Computed values

DFT-PBEsol predicts that Al2CuAg2 (R3m) has a cell volume per atom of 15.3 Å³ per atom.

vdW-DF2 predicts that CuAg2Ge (P3m1) (external pressure of 5 GPa) has a cell volume per atom of 17.4 Å³ per atom.

DFT-PBEsol gives FeZnO2 (P4/mmm) a cell volume per atom of 9.8 Å³ per atom.

GFN1-xTB (tight binding) predicts that SnGe (I-4m2) has a cell volume per atom of 20.0 Å³ per atom.